Calculated properties

Q: What does DFT-LDA give for Sc2HfIn (P4/mmm) (remark: doubtful: it includes the strain energy of another functional's geometry)?
A: The formation energy is -0.24 eV per atom.

Q: What does rev-vdW-DF2 give for Hf2Zr2S7Te (Cm)?
A: The formation energy is -1.60 eV per atom.

Q: What does LAK give for NbHfSeSTe2 (P3m1) ((1,1) superlattice) (remark: doubtful: it includes the strain energy of another functional's geometry)?
A: The formation energy is -0.92 eV per atom.

Task: estimate the r2SCAN meta-GGA result for Co3MoNb2Ti2 (P4mm) ((2,2) superlattice) (remark: doubtful: it includes the strain energy of another functional's geometry).
Answer: formation energy -0.20 eV per atom

Q: What does r²SCAN+D3(BJ) give for NbSe2 (R-3m)?
A: The formation energy is -0.95 eV per atom.

Task: estimate the MS1 result for ZnRu2Y3 (P4/mmm) (remark: doubtful: it includes the strain energy of another functional's geometry).
Answer: formation energy -0.35 eV per atom

Q: What does PET-OMat-S (machine-learned potential) give for InCuCoCr (P4/mmm) ((2,2) superlattice)?
A: The formation energy is 0.20 eV per atom.

Task: estimate the DFT (PBEsol) result for Rh2MnLa2 (Immm).
Answer: formation energy -0.42 eV per atom